* intermetallic Y3IrPd2Al3 in P-62m, no. 189: DFT-r2SCAN Fermi-level DOS including spin-orbit effects 0.53 per eV per atom
* Rb2CaNpO6 in Fm-3m: DFT-r2SCAN O 2p orbital occupancy per atom 4.7, centre of gravity of the occupied O 2p states with respect to the Fermi energy -1.88 eV
* C20H24N8O6S6 in P-1, no. 2: r2SCAN+rVV10 C 2p orbital occupancy per atom 2.5, centre of gravity of the occupied C 2p states with respect to the top of the valence band -6.43 eV, H 1s orbital occupancy per atom 0.5, centre of gravity of the occupied H 1s states with respect to the top of the valence band -8.52 eV, O 2p orbital occupancy per atom 4.8, centre of gravity of the occupied O 2p states with respect to the top of the valence band -5.51 eV
* yttrium rhodium silicide (YRh2Si) in P63/mmc, no. 194: DFT-r2SCAN average Bader charge of Y 1.69 e, average Bader charge of Rh -1.09 e, average Bader charge of Si 0.49 e
* intermetallic Sc4Rh2PtGa in R-3m, no. 166: DFT-r2SCAN elastic modulus c11 199 GPa, elastic modulus c12 101 GPa, elastic modulus c13 94.5 GPa, elastic modulus c33 201 GPa, elastic modulus c44 47.3 GPa, elastic modulus c14 -8.1 GPa
* Nb3SI4Cl3 in P3m1, no. 156: r2SCAN+rVV10 shortest Nb–S distance 2.40 Å, shortest Nb–Cl distance 2.43 Å, shortest Nb–I distance 2.89 Å
* ordered Rb0.25K0.75Cl in Pm-3m, no. 221: DFT-HSE06 theoretical E_g (direct) 6.47 eV, theoretical fundamental gap including spin–orbit effects 6.42 eV
* intermetallic CaMgAgGa2 in I-4m2, no. 119: DFT-r2SCAN (remark: elastically unstable) elastic modulus c11 42.2 GPa, elastic modulus c12 74.7 GPa, elastic modulus c13 47.6 GPa, elastic modulus c33 97.0 GPa, elastic modulus c44 37.0 GPa, elastic modulus c66 38.4 GPa
* TeSe2 in P21: r2SCAN+rVV10 energy above the hull (EAH) 28 meV per atom, cohesive energy E_c 2.62 eV per atom, crystallographic density D_x 5.07 g/cc, formation enthalpy with spin-orbit coupling 0.015 eV per atom
* intermetallic Gd5Ga3 in P4/ncc, no. 130: DFT-r2SCAN plasma frequency 0.95 eV, square root of the mean-square Fermi velocity 1.14 ×10⁵ m/s, ρλ 68.4 ×10⁻¹⁶ Ω m², min. plasma freq. 0.62 eV, largest intraband plasma frequency 1.08 eV, best-axis ρλ 54.7 ×10⁻¹⁶ Ω m²
* HgIn2F2 in I4/mmm: DFT-r2SCAN plasma frequency 2.22 eV, square root of the mean-square Fermi velocity 7.36 ×10⁵ m/s, ρλ 75.5 ×10⁻¹⁶ Ω m², min. plasma freq. 1.68 eV, largest intraband plasma frequency 2.45 eV, best-axis ρλ 64.6 ×10⁻¹⁶ Ω m²
* ytterbium ruthenium boride (YbRuB4) in Pbam, no. 55: DFT-r2SCAN Yb 5d orbital occupancy per atom 2.0, centre of gravity of the occupied Yb 5d states with respect to the Fermi energy -4.96 eV, Yb 4f orbital occupancy per atom 13.5, centre of gravity of the occupied Yb 4f states with respect to the Fermi energy -0.78 eV, Ru 4d orbital occupancy per atom 7.0, centre of gravity of the occupied Ru 4d states with respect to the Fermi energy -3.33 eV
* intermetallic Nb6NiRu5 in C2/m, no. 12: DFT-r2SCAN Fermi-level density of states 0.72 per eV per atom
* Rb2MgIBr3 in Immm: r2SCAN+rVV10 principal component of the electric field gradient at the rubidium site -1.81 ×10²¹ V/m², quadrupole asymmetry parameter for rubidium 0.33, magnitude of e²qQ/h at the Rb site 5.85 MHz, highest Rb NQR frequency 2.98 MHz, principal component of the electric field gradient at the magnesium site -0.59 ×10²¹ V/m², quadrupole asymmetry parameter for magnesium 0.58
* intermetallic Zr2TaRu3 in Cmmm, no. 65: DFT-r2SCAN average Bader charge of Zr 1.55 e, average Bader charge of Ta 1.15 e, average Bader charge of Ru -1.41 e
* yttrium magnesium palladium germanide (Y3Mg3PdGe2) in P-62m, no. 189: DFT-r2SCAN shear modulus 52.8 GPa, Young's modulus (Y) 128 GPa, lateral contraction ratio ν 0.22, crystallographic density D_x 5.02 g/cc, modulus of hydrostatic compression 75.6 GPa, universal elastic anisotropy (A_U) 0.42